Simulation summary

tetragonal PdCo8 [I4/mmm], +2% biaxial strain in the (001) plane by DFT (PBEsol) (remark: without LO-TO splitting) → ω_max(Γ) 271 cm⁻¹
rhombohedral NaBrCl2 [R-3m] by DFT (PBEsol) (remark: without LO-TO splitting) → ω_max(Γ) 276 cm⁻¹